Simulation summary

Zn₂Cu₂Au₂Pd (C2/m), In_Zn, site fraction 1/8 / HSE12s / density of states within about 0.4 eV of the Fermi energy 0.239 states/eV per atom
Nb4InC2O (P-6m2) / PBEsol / density of states within about 0.4 eV of the Fermi energy 0.450 states/eV per atom
Al₅In (P4/mmm) / r2SCAN+SOC / density of states within about 0.4 eV of the Fermi energy 0.407 states/eV per atom
IrNi3Si2 (Pmc21), Fe substituting for Ni (next to 8 Ni and 5 Si), 1 in 12 / PBEsol / ΔE_sub 0.6 eV
Zr₄ScN₅ (I4/m), (110) face, film thickness 5.1 Å / LDA (remark: doubtful: it includes the strain energy of another functional's geometry) / surface energy σ 2.6 J m⁻²
Ga6AlAs7 (R3), neutral Ga vacancy (site 2 of 2), 42-atom cell, from the pure elements / r2SCAN+rVV10 (remark: doubtful: it includes the strain energy of another functional's geometry) / defect formation energy 3.8 eV
CrZnLa₂O₆ (R-3), (11-20) face, film thickness 5.5 Å / PBEsol / theoretical electronic band gap 0.5 eV
Sr5Ca3Si4 (Pm), Ge substituting for Si (site 4 of 4), 1 in 8 / HSE06 / theoretical width of the largest electronic gap close to EF 0.837 eV / theoretical highest occupied to lowest unoccupied eigenvalue gap 0.837 eV